Calculated properties

Within SevenNet-l3i5 (machine-learned potential), PdFe$_{4}$ intermetallic (C2/m, No. 12) is found to have a volume of 13 Å³ per atom.
the yttrium titanium oxide Y$_{3}$TiO (Pm$\bar{3}$m, No. 221) was studied in SevenNet-l3i5 (machine-learned potential), where its lowest optical phonon at the zone centre (negative if imaginary) equals 105.5 cm⁻¹.
Within DFT-r2SCAN, Li10Zn4O9 (P42/nmc) (+1.5% biaxial strain in the (001) plane) is found to have a calculated smallest direct gap of 2.880 eV.
the vanadium chromium carbide V$_{3}$CrC$_{4}$ (P4/mmm, No. 123) was studied in DFT-PBEsol, where its volume equals 9 Å³ per atom.